Simulation summary

At the LDA level, a neutral N-on-Ag antisite in AgCN4H4 (space group P-1) (40-atom cell, from the pure elements) (remark: doubtful: it includes the strain energy of another functional's geometry) shows an E$_f$ of 3.29 eV.